Calculated properties

Within r²SCAN+U, CrWO4 [Pc] is found to have a nearest neighbours (W–O) of 1.85 Å and a nearest neighbours (Cr–O) of 1.97 Å.
Within r2SCAN, Yb2PtGe6 [Amm2] is found to have a nearest neighbours (Pt–Ge) of 2.44 Å, a nearest neighbours (Ge–Ge) of 2.47 Å and a nearest neighbours (Yb–Ge) of 3.01 Å.
CaAgAl3 [Cmcm] was studied in r2SCAN, where its nearest neighbours (Ag–Al) equals 2.57 Å and its nearest neighbours (Ca–Al) equals 3.20 Å.
Sr6N3I2Cl [P-3m1] was studied in r²SCAN+rVV10, where its nearest neighbours (Sr–N) equals 2.64 Å, its nearest neighbours (Sr–Cl) equals 3.12 Å and its nearest neighbours (Sr–I) equals 3.42 Å.
Within r²SCAN+U+rVV10, C12H18Co3N4O18 [P-1] is found to have a nearest neighbours (H–O) of 0.97 Å, a nearest neighbours (H–C) of 1.08 Å, a nearest neighbours (C–O) of 1.24 Å, a nearest neighbours (N–C) of 1.33 Å and a nearest neighbours (Co–O) of 2.06 Å.
Within r2SCAN, SrRhGa6 [P4/mmm] is found to have a nearest neighbours (Ga–Ga) of 2.48 Å, a nearest neighbours (Rh–Ga) of 2.55 Å and a nearest neighbours (Sr–Ga) of 3.29 Å.
CaAgSn2 [P4/mmm] was studied in r2SCAN, where its nearest neighbours (Ag–Sn) equals 3.23 Å and its nearest neighbours (Ca–Sn) equals 3.23 Å.
IrCu7 [Fm-3m] was studied in r2SCAN, where its nearest neighbours (Cu–Cu) equals 2.56 Å and its nearest neighbours (Ir–Cu) equals 2.56 Å.
NiPt2B [Pnma] was studied in r2SCAN, where its nearest neighbours (Ni–B) equals 1.99 Å and its nearest neighbours (Pt–B) equals 2.18 Å.
RbH2SeI [Pmma] was studied in r²SCAN+rVV10, where its nearest neighbours (H–Se) equals 1.48 Å, its nearest neighbours (H–I) equals 2.74 Å and its nearest neighbours (Rb–I) equals 3.66 Å.
alpha-ZnC2O4·2H2O was studied in r²SCAN+rVV10, where its nearest neighbours (H–O) equals 0.98 Å, its nearest neighbours (C–O) equals 1.25 Å and its nearest neighbours (Zn–O) equals 2.08 Å.
Within r2SCAN, BaWN3 [C2/m] is found to have a nearest neighbours (N–N) of 1.32 Å, a nearest neighbours (W–N) of 1.78 Å and a nearest neighbours (Ba–N) of 2.65 Å.
Within r²SCAN+rVV10, Cs3KAu2As2 [Pm] is found to have a nearest neighbours (Au–As) of 2.50 Å, a nearest neighbours (K–Au) of 3.51 Å, a nearest neighbours (Cs–As) of 3.57 Å, a nearest neighbours (Cs–K) of 3.61 Å and a nearest neighbours (Cs–Au) of 3.66 Å.
Within r2SCAN, KNb(PO4)2 [C2/c] is found to have a nearest neighbours (P–O) of 1.47 Å, a nearest neighbours (Nb–O) of 1.97 Å and a nearest neighbours (K–O) of 2.52 Å.
Within r2SCAN, Mo3FeRh6 [P2_1/m] is found to have a nearest neighbours (Rh–Rh) of 2.65 Å, a nearest neighbours (Fe–Rh) of 2.66 Å, a nearest neighbours (Mo–Fe) of 2.66 Å and a nearest neighbours (Mo–Rh) of 2.67 Å.
La2PdPt2 [Immm] was studied in r2SCAN, where its nearest neighbours (Pt–Pt) equals 2.76 Å, its nearest neighbours (Pd–Pt) equals 2.91 Å and its nearest neighbours (La–Pt) equals 3.02 Å.
TlAgCoBr4 [I-4] was studied in r²SCAN+U+rVV10, where its nearest neighbours (Co–Br) equals 2.45 Å, its nearest neighbours (Ag–Br) equals 2.68 Å and its nearest neighbours (Tl–Br) equals 3.25 Å.
Within r²SCAN+rVV10, C2H3CuN4 [P21/c] is found to have a nearest neighbours (N–H) of 1.01 Å, a nearest neighbours (C–H) of 1.08 Å, a nearest neighbours (C–N) of 1.32 Å and a nearest neighbours (Cu–N) of 1.92 Å.
InTc3O12 [R3c] was studied in r2SCAN, where its nearest neighbours (Tc–O) equals 1.67 Å and its nearest neighbours (In–O) equals 2.12 Å.
AgBiTe2 [Pnma] was studied in r²SCAN+rVV10, where its nearest neighbours (Ag–Te) equals 2.73 Å and its nearest neighbours (Bi–Te) equals 2.98 Å.
V2I3Br3 [Pm] was studied in r²SCAN+U+rVV10, where its nearest neighbours (V–Br) equals 2.56 Å and its nearest neighbours (V–I) equals 2.75 Å.
BiPd2Te2 [P6_3/mmc] was studied in r²SCAN+rVV10, where its nearest neighbours (Pd–Te) equals 2.71 Å and its nearest neighbours (Bi–Pd) equals 2.82 Å.
Within r²SCAN+rVV10, Cs5Re3S7 [Cm] is found to have a nearest neighbours (Re–S) of 2.39 Å and a nearest neighbours (Cs–S) of 3.29 Å.
Sn3SbSe6 [P2_1/m] was studied in r²SCAN+rVV10, where its nearest neighbours (Sn–Se) equals 2.70 Å and its nearest neighbours (Sb–Se) equals 2.75 Å.
Within r²SCAN+rVV10, Na2Zn3(SeO3)4·2H2O [C2/c] is found to have a nearest neighbours (H–O) of 0.97 Å, a nearest neighbours (Se–O) of 1.67 Å, a nearest neighbours (Zn–O) of 1.98 Å and a nearest neighbours (Na–O) of 2.31 Å.
Within r²SCAN+rVV10, TlAgCu2Br4 [I222] is found to have a nearest neighbours (Cu–Br) of 2.27 Å, a nearest neighbours (Ag–Br) of 2.72 Å and a nearest neighbours (Tl–Br) of 3.36 Å.
LiCu2O2 [Pnma] was studied in r2SCAN, where its nearest neighbours (Cu–O) equals 1.85 Å and its nearest neighbours (Li–O) equals 2.05 Å.
Within r²SCAN+rVV10, C6H10N8O8Zn3 [P21/c] is found to have a nearest neighbours (O–H) of 0.97 Å, a nearest neighbours (C–H) of 1.10 Å, a nearest neighbours (C–O) of 1.25 Å, a nearest neighbours (N–N) of 1.29 Å, a nearest neighbours (C–N) of 1.33 Å and a nearest neighbours (Zn–O) of 1.91 Å.
Within r²SCAN+rVV10, In5Se5Br [Pmn2_1] is found to have a nearest neighbours (In–Se) of 2.66 Å and a nearest neighbours (In–Br) of 2.94 Å.
Ca3Mn2SbO9 [P-1] was studied in r²SCAN+U, where its nearest neighbours (Mn–O) equals 1.91 Å, its nearest neighbours (Sb–O) equals 1.93 Å and its nearest neighbours (Ca–O) equals 2.29 Å.
Au8Sn3Bi3 [C2/m] was studied in r2SCAN, where its nearest neighbours (Au–Sn) equals 2.76 Å, its nearest neighbours (Au–Au) equals 2.83 Å and its nearest neighbours (Au–Bi) equals 2.88 Å.
La12GeSi6 [Im-3] was studied in r2SCAN, where its nearest neighbours (Si–Si) equals 2.34 Å, its nearest neighbours (La–Si) equals 2.99 Å and its nearest neighbours (La–Ge) equals 3.66 Å.